Computed values

Sn on In's site with added H near the interface of amorphous Al2O3 on bixbyite In2O3(001), 3.7 Å into the bixbyite In2O3 from interface 1 | r²SCAN (remark: one site in one model; shallow levels aren't counted) | q (stable for all E_F in the bixbyite In2O3 gap): 2 e